Computed values

| crystal | symmetry | method | shear modulus [GPa] | modulus of elasticity in tension [GPa] |
|---|---|---|---|---|
| tetragonal InHg2AgTe4 | P-42m | r2SCAN+rVV10 | 13 | 36 |